Computed values

According to DFT-HSE06, substitutional Be on the Si site (BeSi) in 4H-SiC (space group P6₃mc) (polytype: 4H, defect charge: -1, total spin: 1/2, Si site: hexagonal, approx. defect point group: Cs) has a net spin on all the Be atoms of 0.05 electrons, a net spin on all the C atoms of 0.90 electrons and a net spin on all the Si atoms of 0.04 electrons.